Simulation summary

formula, space group, system, theory, result
tetragonal Cs2MoOCl5, "I4mm, #107", -, MACE-MPA-0 (machine-learned potential), volume 31.4 Å³ per atom
hexagonal Sc2SeS, "P63/mmc, #194", "Cl_Se center, 1 in 8", r2SCAN, density of states within about 0.4 eV of the Fermi level 0.423 states/eV per atom